Within PET-OMat-S (machine-learned potential), the (100) surface plane of Zn₆S₅Se (C2, No. 5) (5.7 Å film) is found to have a surface energy per unit area of 0.44 J/m2.
Within DFT-LDA, the (110) surface plane of Na₅Cl₄Br (C2/m, No. 12) (7.6 Å film) (remark: doubtful: it includes the strain energy of another functional's geometry) is found to have a surface energy per unit area of 0.44 J/m2.
Within r²SCAN+D3(BJ), the (112̄0) surface plane of Sc₂NS (P6₃/mmc, No. 194) (8.3 Å film) is found to have a surface energy per unit area of 1.99 J/m2.
Within HSE06 hybrid DFT, the (010) surface plane of Hg₂Rb₄O (C2/m, No. 12) (10.6 Å film) (remark: doubtful: it includes the strain energy of another functional's geometry) is found to have a surface energy per unit area of 0.14 J/m2.
The (110) surface plane of RhNbZr₂ (P4/mmm, No. 123) (11.6 Å film) was studied in DFT (PBEsol), where its surface energy per unit area equals 2.02 J/m2.
Within SOGGA, the (10-10) surface of RhCo (P-3m1) (9.0 Å film) (remark: doubtful: it includes the strain energy of another functional's geometry) is found to have a surface energy per unit area of 2.76 J/m2.
Within r2SCAN meta-GGA, the (100) surface plane of SnZnSc (Pnma, No. 62) (13.3 Å film) is found to have a surface energy per unit area of 1.25 J/m2.
The (112̄0) surface plane of Au₄LaBa (P6/mmm, No. 191) (7.1 Å film) was studied in r2SCAN meta-GGA, where its surface energy per unit area equals 0.88 J/m2.
Within optB86b-vdW, the (001) surface plane of SnSrS₂ (P2₁/m, No. 11) (11.8 Å film) (remark: doubtful: it includes the strain energy of another functional's geometry) is found to have a surface energy per unit area of 0.51 J/m2.
Within DFT (PBEsol), the (101̄0) surface plane of Ga₃Co₂RhZr₃ (P6̄2m, No. 189) (6.0 Å film) is found to have a surface energy per unit area of 2.35 J/m2.
The (010) surface plane of Sr₂N₂Cl (C2/c, No. 15) (6.1 Å film) was studied in DFT-LDA (remark: doubtful: it includes the strain energy of another functional's geometry), where its surface energy per unit area equals 0.89 J/m2.
The (001) surface plane of MnKO₄ (Pnma, No. 62) (7.4 Å film) was studied in PET-MAD-S 1.6 (machine-learned potential), where its surface energy per unit area equals 0.17 J/m2.
Within optPBE-vdW, the (101̄0) surface plane of Zr₆SiSb₂ (P6̄2m, No. 189) (13.0 Å film) (remark: doubtful: it includes the strain energy of another functional's geometry) is found to have a surface energy per unit area of 1.52 J/m2.
The (110) surface plane of ZnAg₂La₃ (P4/mmm, No. 123) (5.3 Å film) was studied in PET-OMAD-S (machine-learned potential), where its surface energy per unit area equals 0.74 J/m2.
The (110) surface plane of Au₄RhSc₅ (P4/mmm, No. 123) (4.7 Å film) was studied in r2SCAN meta-GGA, where its surface energy per unit area equals 1.22 J/m2.
The (100) surface of FeCo2Pt (I-4m2) (5.4 Å film) was studied in EAM (force field), where its surface energy per unit area equals 2.40 J/m2.